Calculated properties

r2SCAN+rVV10 predicts that the (21-31) surface plane of yttrium nickel arsenide Y2Ni12As7 (P-6) (no spin) has a surface energy γ of 1.52 J/m2.